Computed values

Within r2SCAN meta-GGA, titanium-site ruthenium in rutile (TiO2) (net spin 2 μB at charge +2 and 3 μB at charge +1) (remark: depends on the cell's size; such barriers missed their lab check, and real ones can be far lower) is found to have a classical barrier for electron capture at charge state +2 (configuration-coordinate diagram) of 0.74 eV.